Calculated properties

* SnPdU (space group P63/mmc, No. 194), neutral vacant tin site (Va_{Sn}), 36 atoms/cell: LDA DOS near EF (about ±0.4 eV) 1.729 states/eV per atom, spin polarisation near the Fermi level 47.59 %, total spin moment per cell 30 μ_B, largest single-site spin moment (m_max) 1.961 μ_B
* Ni3N (space group P6322, No. 182): LDA DOS near EF (about ±0.4 eV) 0.666 states/eV per atom
* Ga4Co2Hf3 (space group P3, No. 143), neutral vacant cobalt site (Va_{Co}) (next to 6 Ga and 3 Hf), 27 atoms/cell: r2SCAN+rVV10 DOS near EF (about ±0.4 eV) 0.443 states/eV per atom
* NiIn2Te4 (space group I-4): HSE06 DOS near EF (about ±0.4 eV) 0.567 states/eV per atom
* NbTi4ZrN6 (space group P3m1, No. 156): vdW-DF2 DOS near EF (about ±0.4 eV) 0.441 states/eV per atom
* Al4PdPt3Ca2 (space group P-4m2, No. 115), neutral vacant platinum site (Va_{Pt}) (4-fold site), 40 atoms/cell: r2SCAN DOS near EF (about ±0.4 eV) 0.437 states/eV per atom
* RuSrO3 (space group I4/mcm, No. 140), hafnium on the strontium site (Hf_{Sr}), 1-in-8 replacement: r2SCAN DOS near EF (about ±0.4 eV) 0.349 states/eV per atom, spin polarisation near the Fermi level -91.18 %, total spin moment per cell 14 μ_B, largest single-site spin moment (m_max) 1.101 μ_B
* Y3Ca5S8 (space group R-3m, No. 166), hafnium on the calcium site (Hf_{Ca}) (site 1 of 3), 1-in-10 replacement: PBEsol DOS near EF (about ±0.4 eV) 0.334 states/eV per atom
* TiCu4 (space group Pnma): r2SCAN DOS near EF (about ±0.4 eV) 0.394 states/eV per atom
* PtTaTe5 (space group P21/m, No. 11), neutral tantalum self-interstitial (Ta_{i}), 28 atoms/cell: r2SCAN DOS near EF (about ±0.4 eV) 0.309 states/eV per atom
* ZnRh5W4 (space group P4/mmm, No. 123), silver on the rhodium site (Ag_{Rh}) (site 2 of 3), 20% Ag-doped: PBEsol DOS near EF (about ±0.4 eV) 0.587 states/eV per atom
* Zr3CN2 (space group P-6m2, No. 187), silicon on the carbon site (Si_{C}), 1-in-6 replacement: HSE12s DOS near EF (about ±0.4 eV) 0.221 states/eV per atom